Q: What does HSE06 give for interstitial copper (Cu<sub>i</sub>) in zinc-blende SiGe (space group F-43m) (atomically ordered alloy, global-minimum geometry for each charge state q) (remark: not checked against measurements)?
A: The defect relaxation volume for q = 0 is 7.4 Å^3, the strain derivative of the formation energy in charge state 0 under tensile biaxial strain in the (001) plane is -51 meV/% and the dE_f/dε (uniaxial stress ∥ [110], tensile ε > 0, q = 0) is -24 meV/%.

Q: What does r2SCAN give for an aluminum substitutional on zinc complexed with a vacant indium site (Al<sub>Zn</sub>–Va<sub>In</sub>) in monoclinic InGaZnO<sub>4</sub> (IGZO) (space group P2/m) (chemically ordered cations, lowest-energy relaxed structure in each charge state) (remark: not checked against measurements)?
A: The defect relaxation volume in charge state -2 at E<sub>F</sub> = E<sub>VBM</sub> is -5.5 Å^3, the relaxation volume in charge state -2 with the Fermi level at the conduction band minimum is -11.8 Å^3, the change in formation energy per unit tensile biaxial strain in the (001) plane for charge state -2 with the Fermi level at the valence band maximum is 54 meV/% and the first derivative of the defect formation energy with respect to tensile strain, [100] uniaxial stress, q = -2, Fermi level pinned at the top of the valence band is 38 meV/%.